Simulation summary

compound  symmetry  system  method  remark  result
monoclinic ZrO2  P21/c  vanadium (V, which isn't a vacancy) on Zr's site, net spin 2 μB at charge -1 and 3 μB at charge -2  DD-r2SCAN + one-dimensional multiphonon theory with HSE06 coupling  from an extrapolated curve; such values missed their lab check badly, and real capture can be far faster  direct multiphonon-emission cross section for conduction-band electron capture at 300 K, q = -1 6.1e-18 cm²
molybdenum disilicide  I4/mmm  Cd diffusing by the vacancy mechanism, substitutional on the Si site, paired with V_Si  RPBE on r2SCAN geometries  not checked against measurements; activation energies built on it missed their lab check  migration barrier within the (001) plane 0.76 eV; upper bound on the migration barrier for three-dimensional diffusion 1.59 eV; E_saddle,max (solute hops) − E_min (solute–vacancy pair) 0.33 eV
diffusion of the interstitial F along the (011) twin boundary in C54 TiSi2  -  taking a as the shortest and c as the longest cell axis  r2SCAN  not checked against measurements; some host atoms leave their sites in the lowest form  defect segregation energy, E_seg, from the TiSi2 bulk to the boundary (negative for attraction) -1.11 eV
luzonite Ga3AlAs4  P-43m  C interstitial, ordered alloy  HSE06  a lower state may be missing; this method missed its lab check  most positive stable charge 1 e
amorphous oxide of In and Zn in the atomic ratio 5:1  -  O atom (neighbours In at 2.09 Å (which has 4 O), In at 2.13 Å (4 O), In at 2.26 Å (6 O), In at 2.34 Å (6 O); 2.61 Å from the defect) at an O vacancy (charge +2; the missing O was bonded to 3 In and 1 Zn; nearest metals Zn at 2.5 Å, In at 2.6 Å, In at 2.7 Å, In at 2.7 Å and In at 3.0 Å), broadening of 1 eV, energy axis shifted so the ZnO peak matches experiment  r2SCAN with a full core hole  not checked against measurements; a learned potential made the glass  oxygen K-edge photoabsorption cross section at peak 1 of 2 1.07 Mb; σ_peak (O K-edge, 2nd of 2 peaks) 0.79 Mb
clean m-HfO2(001)  -  In atom (bonded to 3 C, and to O of the surface) of intact adsorbed InMe3, θ = 0.95 nm⁻²  r2SCAN ΔSCF on r2SCAN+rVV10 geometries  not checked against measurements; the surface is metastable, as it has a lower form  BE(In 3d5/2) − BE(In 3d5/2, In bonded to 3 C in gaseous InMe3) -0.29 eV; In 3d5/2 initial-state shift vs. In bonded to 3 C in gas-phase InMe3 0.86 eV; ΔEFS, final-state In 3d5/2 shift relative to In with 3 C neighbours in free In(CH3)3 -1.15 eV
magnesia  -  complex of Sc substituting for Mg and Sc substituting for Mg, charge 0, spin 1, about D2h symmetry, nucleus: Mg with 6 O at 2.08 to 2.15 Å, 2.95 Å from the atom with the most spin, mean of 4 alike  HSE06  the isotropic part lacks core polarization  A_iso(²⁵Mg) -0.09 MHz; anisotropic ²⁵Mg hyperfine coupling constant b (A∥ = a + 2b) -0.24 MHz
normal Al-O bond near the interface of a-Al2O3 on a MoS2 monolayer  -  2.1 Å into the amorphous Al2O3 from interface 1, total charge 0, reaction: Al-O + H2 → Al-H + H-O  r2SCAN+rVV10  one path at one site in one model; may include a change elsewhere in the stack; the end differs between HSE06 and r2SCAN; only H's modes are counted, with one too many at the saddle; not checked against measurements  zero-point energy correction to the forward activation energy, with hydrogen 0.039 eV; ΔZPE of the forward barrier for D 0.028 eV; ZPVE correction to the reverse reaction barrier with H -0.038 eV; ZPE correction to the reverse activation energy (D) -0.027 eV; reaction-energy shift from zero-point motion for ¹H 0.077 eV; ΔZPE of reaction for D 0.054 eV
hexagonal La2O3  P-3m1  Hf on La's site next to a vacancy of O, charge -3, spin 1, on the O site with 4 La at a mean 2.39 Å, about Cs symmetry, nucleus: La with 7 O at 2.39 to 2.82 Å, 6.58 Å from the atom with the most spin  PBEsol on HSE06 geometries  the ground state is unsure  Voronoi spin population of the atom -0.002 electrons
Fd-3m Si_(1−x)Se_x with x = 1.56% (7.7×10²⁰ substitutional Se atoms per cm³)  -  periodically repeated neutral dopants, lattice constants fixed at the undoped r2SCAN values, no SOC  r2SCAN  not checked against measurements; its carriers are neither clearly free nor bound  shift of the valence band maximum on doping, referenced to the host atomic cores -0.095 eV; VBM spectral weight 97 %; Se contribution to the valence band maximum 1.9 %
amorphous SiO2 with 4.1 OH per nm²  -  etch step (*O)3Si(OH) + HF(g) + H2O(g) → (*O)2SiF(OH) + *OH + H2O(g) (HF breaking the Si-O back bond, with H2O as the proton's relay), at a site where one Si atom starts bonded to O at 1.60, O at 1.63, O at 1.64, O at 1.64 Å, 1.45 nm² cell  r2SCAN+rVV10  not checked against measurements; a better way to the gas may need less; one patch of a glass that a learned potential made; one site of one small amorphous model; the surface is metastable, as it has a lower form  desorption energy of the volatile product 0.73 eV
silicon adatom on a single layer of InSe in vacuum, with no substrate  -  -  r2SCAN+rVV10  the same atoms are lower as another defect; not checked against measurements  binding energy of the free neutral atom to the sheet (positive if bound) 1.45 eV
W(110) clean surface  -  reaction AlCl3 → AlCl2* + Cl* (dissociative adsorption), 1.13 nm² slab cell  RPBE//r2SCAN+rVV10  r2SCAN+rVV10 missed its lab check on barriers  activation energy from the adsorbed state 0.03 eV; saddle-point energy relative to the separated reactants -1.35 eV; backward reaction barrier 0.13 eV
saddle point for the gas-phase SnH3(CH3) + SiH4 → SnH4 + SiH3CH3 ligand-exchange reaction  -  reaction path with spin multiplicity 1  ωB97X-D3(BJ)  -  forming Si–C bond length 2.17 angstrom; Si–C Mayer bond order (forming bond) 0.60
one additional Br atom incorporated in an amorphous Ti42Si8N50 matrix  -  lowest-energy site, averaged over cells  r2SCAN  a most stable site has a host atom moved to another place, and a lower one may have been missed; a learned potential made the glass  bromine–host closest-approach distance 2.51 angstrom; number of nearest neighbours of Br 5.3
bare Ru(0001) surface  -  band of the W-Cl stretch of Cl bonded to Ru and W (one mode per cell) at the reacting site after the step WCl4* → WCl3* + Cl* (earlier: WCl5 dissociates at its bond to Cl), lateral cell size 1.0 nm²  rev-vdW-DF2  the product may have lower forms  average bond length for the stretching mode 2.341 angstrom
Si–C bond breaking by HF molecules in aqueous solution for Si(OH)3–C6H5, a cluster model of an unexposed or plasma-treated low-k dielectric film  -  extra explicit H2O: 3, etchant: 1 mol/L, pathway: direct, no adduct  LC-ωPBE-D3(BJ)/SMD//B3LYP-D4  this method missed its lab check  ΔG‡(25 °C, largest rise from reactants or any earlier minimum) 129.2 kJ/mol; log10 of the Eyring rate constant per bond (s⁻¹) at 25 °C and 1 M etchant -9.8
monoclinic P21/c Hf0.5Zr0.5O2 with 6.25% cation-site Tm doping and 1.56% of O sites vacant for charge compensation  -  zero stress, one Hf15Zr15Tm2O63 special quasirandom structure (SQS)  PBEsol  not checked against measurements  pseudocubic short-axis length 5.142 angstrom; intermediate pseudocubic lattice constant 5.197 angstrom; longest edge of the pseudocubic cell 5.304 angstrom
Au_5 cluster supported on a MoTe2 monolayer  -  lowest-energy 2D structure, lying flat  r2SCAN+rVV10  the program warned about an electronic state; the flat form isn't level  shortest Au-Au bond length in the cluster 2.63 angstrom; shortest distance to a surface Te atom 2.66 angstrom; Bader charge transfer from the cluster to the support (positive when the cluster loses electrons) -0.57 e; Hirshfeld net spin population N↑ − N↓ of the cluster 0.6 μ_B; binding energy of the cluster to the surface, relative to the free cluster in the same frozen geometry (positive if bound) 3.15 eV
Zn0.67Mg0.33O (wurtzite), Ge content 4.17% of cation sites, compensating cation vacancies 4.17% of cation sites  -  zero stress, one Zn28Mg16Ge2O48 special quasirandom structure (SQS)  LDA  not checked against measurements  lattice parameter a 3.214 angstrom; lattice constant c 5.084 angstrom
amorphous oxide of Ga and Zn in the atomic ratio 1:1  -  Zn atom (bonded to 4 O at 1.96 to 1.99 Å), defect-free quenched configuration #4  HSE06 on r2SCAN geometries  such values missed their lab check; a learned potential made the glass  ⁶⁷Zn quadrupole coupling constant (C_Q) -8.1 MHz
3/4-ML F-covered GaN(0001) (ML = one F per top Ga)  -  ligand transfer F* + Hacac → acac* + HF, which hands acac to a top Ga atom (originally bonded to 3 N and 3 F), lateral cell area of 1.40 nm²  ωB97M-V//r2SCAN+rVV10  not checked against measurements; other bonds change too; the polar slab has an unscreened field  reaction energy from the most stable bound state found to the separated products 1.39 eV
solid Pb(C12H28NP2Se2)2 (C12H28NP2Se2 has SMILES CC(C)P(=[Se])(N=P([Se-])(C(C)C)C(C)C)C(C)C)  -  molecular crystal, space group C2/c, 4 formula units per primitive cell  PBE0-D4//rev-vdW-DF2  the same calculation in rev-vdW-DF2 missed its lab check on differences between like compounds  ΔE_sub (static, no vibrations) 201.1 kJ/mol; ΔH_sub(298 K) estimated as ΔE_static − 2RT 196.2 kJ/mol; D4 dispersion correction to the static sublimation energy 215.5 kJ/mol
pristine Cu(100)  -  ordered monolayer of the alcohol C10H5F17O (R-OH → RO* + ½ H2, R = 1H,1H,2H,2H-perfluorodecyl), areal density 3.16 nm⁻², 1-molecule supercell  rev-vdW-DF2  this kind of calculation missed its lab check; such tilts were far too large  polar angle of the tail axis measured from the substrate normal 41 degrees